Computed values

With HSE06 ΔSCF on r²SCAN+rVV10 geometries, we obtain for a surface Zn atom (bonded to 3 F and O, and to Cl of the adsorbate; 1.3 Å below the adsorbate-free surface's top heavy atom) beside reacted AlMe2Cl (split into C2H6Al (on F, O and Zn) and Cl (on Zn)) on fluorinated ZnO(10-10) (wurtzite) with F at 11.9 per nm² (areal coverage of 0.75 per square nanometer) (remark: its lab check passed, but had no case like this; the surface is metastable, as it has a lower form; other products may be lower) a ΔEB(Zn 2p3/2) relative to the substrate line of 0.54 eV.